First-principles data

We ran r2SCANh on ZnCd₃Mg₈S₁₂ [P1, No. 1] and found that its volume is 23.0 Å3/atom.

When NbTi₂Si [Cmcm, No. 63] is calculated with DFT-r2SCAN, the volume is 16.3 Å3/atom.

When SnSc₂Te₄ [C2/m, No. 12] is calculated with r2SCAN+rVV10, the volume is 31.8 Å3/atom.

We ran MS2 on Co6Al19 [C2/m] and found that its volume is 14.2 Å3/atom.